DFT results

Calculations on CH3CO adsorbed on η2-CuAl(001) terminated by Al and Cu (axes b < c < a) with optB88-vdW//rev-vdW-DF2 (remark: the same calculation in rev-vdW-DF2 missed its lab check) yield a formation energy relative to CH4(g), H2O(g) and H2(g) of 1.09 eV.
With LAK on r2SCAN geometries, we obtain for a Ga atom (bonded to 5 O; to 4 O without the defect; 3.47 Å from the defect) at interstitial H (charge -1; as a hydroxyl; nearest metals Ga at 2.3 Å, Ga at 2.5 Å, Ga at 2.6 Å, Ga at 2.7 Å and Ga at 2.9 Å) in amorphous In-Ga oxide (In:Ga = 1:5) (remark: such values missed their lab check; a learned potential made the glass; metals trap two of the electrons, and in HSE06 such forms are almost never as stable as charge +1; includes a lasting rearrangement of the glass) a ⁷¹Ga QCC (C_Q) of -3.7 MHz.
Calculations on the reaction Rh(C2H4)2(Cp)* → Rh(C2H4)2* + (Cp)* on Rh(111) precovered with 5.1 O per nm² (1.57 nm² cell) with harmonic transition-state theory on r2SCAN+rVV10//rev-vdW-DF2 (remark: the same calculation in rev-vdW-DF2 missed its lab check on clean surfaces' barriers; the energy of spin polarization is rev-vdW-DF2's; any barrier to entering the layer is left out; only an estimate, as no saddle converged; the slab's lower magnetic state isn't used; may be too fast, as any rise to the separated fragments isn't counted) yield a log10 of the probability of reaction per impinging gas molecule at 300 °C, provided the layer does not block it of 0.0.
With r2SCAN+rVV10, we obtain for monoclinic P21/c HfO2 co-doped with La (3.12%) and V (3.12%) on the cation sublattice (unstressed, disorder represented by a single Hf30LaVO64 quasirandom cell) a Bader charge of La (average) of 2.13 e, a Bader charge of Hf (average) of 2.72 e, a Bader charge of V (average) of 2.34 e and a Bader charge of O (average) of -1.35 e.
With rev-vdW-DF2 on r2SCAN+rVV10 geometries, we obtain for one Sn atom on free-standing monolayer 1H-MoS2 with two S vacancies, one in each face and as close as they can be (remark: the same calculation in r2SCAN+rVV10 missed its lab check) a saddle-point energy for permeation relative to the free atom of 0.70 eV.
Calculations on a surface Ti atom (bonded to 5 N, and to Cl of the adsorbate; 0.1 Å above the adsorbate-free surface's top heavy atom) beside the adsorbed product of the step ZrCl4 → ZrCl3* + Cl* on bare TiN (100) substrate (θ = 0.86 nm⁻²) with r2SCAN ΔSCF on r2SCAN+rVV10 geometries (remark: its lab check passed, but had no case like this; its calibration, in a metal, may not carry over; the product may have lower forms) yield a BE(Ti 2p3/2) relative to the Fermi edge with single-line experimental calibration of 455.28 eV.
Calculations on the reaction Sn(OH)* + F* + H2O(g) → Sn(OH)2* + HF(g) at a top Sn atom (originally bonded to 6 F) on SnF4(001) surface (simulation cell with a 1.65 nm² cross-section parallel to the surface) with rev-vdW-DF2//r2SCAN+rVV10 (remark: not checked against measurements) yield a ΔE_uptake of the ligand of -0.06 eV.
Calculations on an O atom (bonded to 4 Zn; 3.91 Å from the defect) at interstitial H (charge +1; as a hydroxyl; nearest metals Zn at 2.5 Å, Zn at 2.5 Å, Ga at 2.7 Å, Zn at 2.9 Å and Zn at 3.3 Å) in amorphous Ga-Zn oxide (Ga:Zn = 1:5) with DFT (r2SCAN) (remark: not checked against measurements; a learned potential made the glass; without the cell's charged background, about 0.2 eV higher per unit of positive charge; with the core hole its sign may differ) yield an O 1s binding energy shift without final-state effects, relative to the O average in the defect-free film of -0.49 eV and an O 1s BE shift (initial state only, same atom, defective minus pristine) of 0.00 eV.
Calculations on the band of the torsion of OH bonded to Ga (one mode per cell) at the reacting site before the step O-HfCl3* + H2O → O-HfCl2(OH)* + HCl (earlier: HfCl4 binds at O-H and loses Cl as HCl) on InGaZnO4 (amorphous, surface OH: 6.9 nm⁻²) (cell covering 1.2 square nanometres) with DFT (PBEsol) (remark: not checked against measurements; one small patch, and a learned potential made the glass; other bonds also changed, which the equation doesn't show) yield an out-of-plane IR intensity per cell of 0.6 km/mol.
With optB88-vdW, we obtain for trigonal stannic sulfide (SnS2) in P-3m1, no. 164 (1T, (0001)[1-100] shear deformation, relaxed-stress conditions for all other components) (remark: the indices depend on the axes' setting, which may be turned 180° about c from the usual one) a shear force per unit deformed area at 1.4% shear strain of 0.13 GPa, a shear force per unit deformed area at 3.5% shear strain of 0.28 GPa, a shear force per unit deformed area at 7% shear strain of 0.40 GPa, a shear force per unit deformed area at 8.8% shear strain of 0.42 GPa, a shear force per unit deformed area at 9.6% shear strain of 0.41 GPa and a shear force per unit deformed area at 10.5% shear strain of 0.40 GPa.
Calculations on the elementary step *SiH2Br2 → *SiH2Br + *Br over Sc/Si-terminated ScSi(010) (lattice parameters ordered c < a < b) with RPBE//rev-vdW-DF2 (remark: it probably has a faster way to split; no saddle was found on the path) yield an E_max(proposed path) − E(gas-phase reactant) of -2.17 eV.
Calculations on the reaction Zr-O-H* + Sn(NMe2)4 → Zr-O-Sn(NMe2)3* + HNMe2 (next cycle's ligand exchange; following O-H* + ZrCl4 → O-ZrCl3* + HCl and then O-ZrCl3* + H2O → O-ZrCl2(OH)* + HCl and then O-ZrCl2(OH)* + H2O → O-ZrCl(OH)2* + HCl and then O-ZrCl(OH)2* + H2O → O-Zr(OH)3* + HCl; the grafted Zr is bonded to one O and one OH of the surface) on α-cristobalite SiO2(101) surface with 4.9 single silanol groups/nm² (calculated in a cell of 1.63 square nanometers) with r2SCAN+rVV10 yield a highest occupied level of the slab relative to the vacuum level after the reaction and removal of any gaseous product of -4.51 eV, a slab LUMO energy relative to vacuum after the reaction step (any gaseous product removed) of -1.72 eV and a difference in surface-normal dipole per cell, reacted surface without any gaseous product minus the step's starting surface (positive towards the vacuum) of 0.32 e Å.
Calculations on the reaction Zn(C2H5)2(g) → ZnC2H5* + C2H5* (dissociative adsorption) at two atoms of one trimer (bare As and bare As) on clean InAs(111)B(2×2) slab (cell cross-section 1.92 nm² parallel to the surface) with transition-state theory on rev-vdW-DF2//r2SCAN+rVV10 (remark: r2SCAN+rVV10 missed its lab check on barriers) yield a log10 of the rate in s⁻¹ per unoccupied site for gas-phase reactant at 1 Torr crossing the barrier at 400 °C of -2.1, a log10 of the rate in s⁻¹ per unoccupied site for gas-phase reactant at 1 Torr crossing the barrier at 550 °C of -1.6, a log10 of the rate in s⁻¹ per unoccupied site for gas-phase reactant at 1 Torr crossing the barrier at 700 °C of -1.2, a base-10 logarithm of the rate constant (s⁻¹) at 400 °C, with the adsorbed state as the initial state of 6.7, a base-10 logarithm of the rate constant (s⁻¹) at 550 °C, with the adsorbed state as the initial state of 7.7 and a base-10 logarithm of the rate constant (s⁻¹) at 700 °C, with the adsorbed state as the initial state of 8.5.
With DFT (r2SCAN), we obtain for a substitutional Al impurity at the Si site complexed with a N monovacancy (AlSi–VN) in beta-trisilicon tetranitride in P63/m, no. 176 (at the N site with 3 Si neighbors (average distance 1.73 Å), spin moment 1 μB in the +1 charge state and 0 μB in the 0 charge state) (remark: one charge is never the lowest (negative U); one charge would lose its carrier to a band; from an extrapolated curve; such values missed their lab check) a Franck–Condon shift dFC in charge state +1, from the geometry of charge state 0 of 1.19 eV and a HR factor, q = +1, starting at the q = 0 geometry of 33.
With HISS, we obtain for a substitutional Cr impurity at the La site (CrLa) in hexagonal lanthanum sesquioxide (overall spin moment 3 μB when the defect charge is 0, 4 μB when it is -1) (remark: one vibration describes it poorly; the host also self-traps holes; from an extrapolated curve; such barriers missed their lab check, and real ones can be far lower) a classical h⁺ capture barrier (CCD curve crossing, q_initial = -1) of 1.48 eV.
With RPBE on rescaled r2SCAN geometries, we obtain for an isolated 3.02 nm thick (0001) slab of hexagonal molybdenum monophosphide (MoP) in P-6m2, no. 187 (19 atomic planes, Mo termination on each side, ordered O adsorption on the top surface at 5.5 atoms nm⁻²) (remark: this method missed its lab check on elements' work functions) an average work function of the top and bottom surfaces of 4.28 eV.
Calculations on a substitutional Au impurity at the Cd site (AuCd) in cadmium(II) telluride (CdTe) (overall spin moment 1 μB when the defect charge is 0, 0 μB when it is -1) with DFT (r2SCAN) (remark: such values missed their lab check) yield a Franck–Condon shift dFC in charge state 0, from the geometry of charge state -1 of 0.09 eV, a HR factor, q = 0, starting at the q = -1 geometry of 9.7, an energy of the effective phonon mode at charge 0, 1D configuration coordinate for the 0/-1 transition of 6 meV, a Franck–Condon shift dFC in charge state -1, from the geometry of charge state 0 of 0.10 eV, a HR factor, q = -1, starting at the q = 0 geometry of 11 and an energy of the effective phonon mode at charge -1, 1D configuration coordinate for the 0/-1 transition of 7 meV.
Calculations on the band of the symmetric Pt-O stretch of O bonded to three Pt (mixed with the Pt-O stretch of O bonded to Pt and Ru; one mode per cell) at the reacting site after the step RuO4 → RuO3* + O* on bare Pt(111) (1.1 nm² cell) with DFT (PBEsol) (remark: such values missed their lab check in r2SCAN+rVV10; the product may have lower forms) yield a ν̃_harm of 455 cm^-1.
With DFT (r2SCAN), we obtain for a substitutional N impurity at the S site (NS) in zinc blende ZnS (overall spin moment 0 μB when the defect charge is +1, 1 μB when it is 0) (remark: it has rearranged away from the named sites; one charge would lose its carrier to a band) a mass-weighted structural difference ΔQ = (Σ mi ΔR_i²)^½ between charge states +1 and 0 of 10.61 amu^½ Å and a maximum ionic displacement between the +1 and 0 charge states of 0.97 Å.
With DFT (PBEsol), we obtain for the band of the antisymmetric Si-O stretch of O bonded to two Si (one mode per cell) at the reacting site after the step O-H* + SiMe3(NMe2) → O-SiMe3* + HNMe2 on 4H-SiC(0001) surface with each topmost Si atom terminated by one OH group (cell covering 1.0 square nanometres) (remark: not checked against measurements; an idealized termination; the product may have lower forms; rough, from few k-points) an IR band intensity per simulation cell (sum over both field directions parallel to the surface) of 13 km/mol.
With LAK on r2SCAN geometries, we obtain for an O atom (neighbours Ga at 1.84 Å (which has 4 O), In at 2.03 Å (4 O), In at 2.23 Å (4 O); 3.54 Å from the defect) at an O vacancy (charge 0; the missing O was bonded to 1 In and 2 Ga; nearest metals In at 1.6 Å, Ga at 1.7 Å, Ga at 2.4 Å, Ga at 3.2 Å and Ga at 3.7 Å) in amorphous indium-gallium oxide (1:2 In:Ga) (remark: such values missed their lab check; a learned potential made the glass) a nuclear quadrupole coupling constant C_Q of ¹⁷O of 5.67 MHz and a quadrupole asymmetry parameter η of 0.44.
Calculations on the reaction Ti(N(CH3)2)3(Cp)* → Ti(N(CH3)2)3* + (Cp)* on Si-terminated C54-TiSi2(111) precovered with 7.7 CH3 per nm² (1.82 nm² of surface per periodic cell) with r2SCAN+rVV10//rev-vdW-DF2 (remark: the same calculation in rev-vdW-DF2 missed its lab check on clean surfaces' barriers; the surface itself rearranges; an adsorbed state may be short-lived; only an estimate, as no saddle converged) yield an ETS − EIS, with the adsorbed reactant as initial state of 2.29 eV.
With DFT (PBEsol), we obtain for the band of the bend of OH bonded to two Hf (the 2nd highest in wavenumber of 4 such; one mode per cell) at the reacting site after the step O-H* + MoO2Cl2 → O-MoO2Cl* + HCl on HfO2 (amorphous, surface OH: 6.7 nm⁻²) (cell covering 1.2 square nanometres) (remark: not checked against measurements; one small patch, and a learned potential made the glass; the product may have lower forms) an out-of-plane IR intensity per cell of 3.8 km/mol.
With HSE06 ΔSCF, we obtain for a Si atom (bonded to 4 O at 1.60 to 1.75 Å; 2.5 Å from the defect's centre; 4.6 Å into the amorphous SiO2 from the interface at the Si face (0001) of 4H-SiC) at an O vacancy (charge +2; 5.4 Å into the amorphous SiO2 from the interface at the C face (000-1) of 4H-SiC) in a stack of nitrided SiO2 on the 4H-SiC{0001} faces (remark: atoms' shifts narrowly missed their lab check; one small model of the interface; not converged with the cell's size; the frozen core made Si's shifts 12% too large in test molecules) a change in the same atom's Si 2p binding energy on introducing the defect of 1.32 eV.
With RPBE at r2SCAN's lattice, we obtain for a substitutional B impurity at the Ga site complexed with a substitutional Mg impurity at the Ga site (BGa–MgGa) in gallium monoarsenide (GaAs) (charge -1, Cs symmetry, local vibrational mode: the 3rd highest of 6) a harmonic mode frequency ω (64-site supercell, Brillouin zone sampled at one point) of 488 cm^-1.
Calculations on the reaction of B(CH3)(OCH3)2 with CH3OH to form B(OCH3)3 and CH4 in the gas phase with PBE0-D3(BJ)//ωB97X-D3(BJ) yield a H(products) − H(reactants) at 298 K of -119.0 kJ mol⁻¹.
With hybrid DFT (HSE06), we obtain for a substitutional Si atom complexed with the H interstitial (Si_C–H_i) in cubic carbon (C) in Fd-3m, no. 227 (total magnetic moment 1 μB for q = 0 and 0 μB for q = -1, metastable configuration at q = 0) (remark: the pair isn't bound at some charges) an E(0/1-) - E_VBM of 3.32 eV and an E_CBM - E(0/1-) of 1.98 eV.
With r2SCAN ΔSCF on r2SCAN+rVV10 geometries, we obtain for a surface Y atom (bonded to 5 O, and to O of the adsorbate; 1.5 Å below the adsorbate-free surface's top heavy atom; one of 3 alike) beside the adsorbed product of the step OH* + MeSO3H → O3SMe* + H2O on hydroxylated bixbyite Y2O3(111) surface with 3.1 bridging OH groups per nm² (θ = 0.52 nm⁻²) (remark: its lab check passed, but had no case like this; the product may have lower forms; less sure for a transition metal in a compound) an EB(Y 3d5/2) − EB(substrate Y 3d5/2) of 0.22 eV, an initial-state Y 3d5/2 chemical shift referenced to the substrate signal of 0.18 eV and a final-state (screening) contribution to the Y 3d5/2 binding energy shift from the substrate line of 0.04 eV.
With hybrid DFT (HSE06), we obtain for interstitial Au in wurtzite GaN in P63mc (charge 0, spin 1/2, about C1 symmetry, nucleus: Ga with 2 N at 1.90 to 1.91 Å, 1 Au at 2.29 Å and 3 Ga at 2.50 to 2.72 Å, part of the defect and with the most spin) (remark: the isotropic part lacks core polarization) a smallest-magnitude principal value of the ⁶⁹Ga hyperfine tensor of 2889 MHz, a gallium-69 hyperfine parameter along the principal axis of second-strongest coupling of 2891 MHz and a ⁶⁹Ga A-tensor eigenvalue of largest magnitude of 3164 MHz.
Calculations on CH4* scission to CH3* + H* on Si-terminated Mo3Si (110) precovered by 7.4 CH3 nm⁻² (1.35 nm² of surface per periodic cell) with harmonic transition-state theory on RPBE//rev-vdW-DF2 (remark: the layer has a lower arrangement that the search missed; the barrier may be too high, as the path starts above the reactants' lowest state; the layer rearranges into a higher form than its reference, and a lower one may exist) yield a log10 of the forward rate constant in s⁻¹ at 200 °C of -11.3, a log10 of the forward rate constant in s⁻¹ at 300 °C of -7.7, a log10 of the forward rate constant in s⁻¹ at 400 °C of -5.1 and a log10 of the probability of reaction per impinging gas molecule at 300 °C, provided the layer does not block it of -20.8.
Calculations on O interstitial close to the Si(111)/SiO2 interface (interface 1, 0.7 Å deep in Si, 2 bonded Si neighbours when charged 0, 2 when charged -2) with DFT (r2SCAN) (remark: one site in one model; one charge is only metastable; its rebonding leaves an atom further out short of a bond; the same calculation in HSE06 missed its lab check) yield a trap energy ET − EV for the 0/-1 transition, referenced to the Si valence band of 3.19 eV, a trap energy ET − EV for the 0/-2 transition, referenced to the Si valence band of 2.15 eV and a trap energy ET − EV for the -1/-2 transition, referenced to the Si valence band of 1.11 eV.
Calculations on the etch reaction CuCl(s) + 2 N2H4(g) → CuCl(N2H4)2(g) of periodic bulk crystal of CuCl in F-43m with HSE06-D3(BJ)//r2SCAN+rVV10 (remark: only r2SCAN+rVV10 has a lab check's verdict) yield an overall reaction energy per removed atom of 0.23 eV.